First-principles data

trigonal Ti2V4W3 (P-3m1, #164), (10-11) face, t_film = 10.2 Å | PBEsol | calculated bandgap energy: 0.00 eV
tetragonal Mg2Sc3Cu (P4/mmm, #123), (110) face, t_film = 4.6 Å | LDA | calculated bandgap energy: 0.00 eV
Ir2RhCo3 (P3m1) | HSE06 | calculated bandgap energy: 0.00 eV
tetragonal NiCu2Al (I-4m2, #119), (100) face, t_film = 7.2 Å | r2SCAN+rVV10 | calculated bandgap energy: 0.00 eV
Pd4AuCu, film, in (110) orientation,, ~12 Å thick, outermost Au replaced by Cd | optPBE-vdW | calculated bandgap energy: 0.00 eV
trigonal Zn4SSe3 (P3m1, #156), (11-20) face, t_film = 5.9 Å | HSE06 | calculated bandgap energy: 3.39 eV
orthorhombic K2TlCl3 (Immm, #71), (001) face, t_film = 20.0 Å | HISS | calculated bandgap energy: 4.97 eV
triclinic Ag2CdSiSeTe3 (P1, #1) | HSE06 | calculated bandgap energy: 0.94 eV
monoclinic Sc2VC2 (C2/c, #15), (010) face, t_film = 14.5 Å | r2SCAN | calculated bandgap energy: 0.00 eV
Cs2ThI6 (P-3m1), (0001) surface, 13.7 Å film | r2SCAN | calculated bandgap energy: 3.53 eV
alpha-Co2Si, (110) face, t_film = 8.8 Å | PBEsol | calculated bandgap energy: 0.00 eV [experimental value: bulk Co2Si (Pnma): band gap 0 eV (metallic, no gap)]
orthorhombic TaVSi (Pnma, #62), (001) face, t_film = 7.8 Å | HSE12s | calculated bandgap energy: 0.00 eV
hexagonal MoGe2 (P6_222, #180), (0001) face, t_film = 13.5 Å | HSE06 | calculated bandgap energy: 0.00 eV [experimental value: bulk MoGe2 (phase not stated): band gap 0 eV (metallic, no gap)]
Na2LiCa6N3Se3 (C2/m) | AK13 | calculated bandgap energy: 1.92 eV
tetragonal In2Ag12AlGa (I4/mmm, #139) | rVV10 | calculated bandgap energy: 0.00 eV
hexagonal Li6AsSb (P-6m2, #187), (11-20) face, t_film = 9.0 Å | mBEEF | calculated bandgap energy: 1.30 eV